{"formula": "4H-silicon carbide", "case": "B(Si)-Mg(Si) complex, 4H polytype, -1 charge state, C1 symmetry", "xc": "HSE06 at r2SCAN's lattice", "remark": "the ground state's spin is unsure", "defect bond length d_B-C (shortest) [Å]": 1.672}